DFT results

## Si2(CN2)N2 in Aea2
DD-RSH-CAM results
calculated band gap: 7.4 eV

## CoPaGe in F-43m, no. 216
HSE results
calculated band gap: 0.7 eV

## Ag2Cs5PO4 in P-42m, no. 111
r²SCAN results
calculated band gap: 0.4 eV

## InNaK2P2 in Ibam, no. 72
HSE results
calculated band gap: 1.9 eV